When monoclinic SbAs5S3Se6 in Cm, no. 8 is calculated with r2SCAN+D3(BJ), the mh* (harmonic average over directions) is 0.369 m0.

When Nb2Co3Al in P4/mmm is calculated with TM, the formation energy is -0.25 eV/atom.

We ran r2SCAN+rVV10 on orthorhombic ZrSi4C3Ge2 in Imm2, no. 44 and found that its V/N is 14.7 Å^3/atom.

When tetragonal WB in I4_1/amd, no. 141 (on the lattice of MnB) is calculated with PET-OMat-S (machine-learned potential), the B0 is 834 GPa.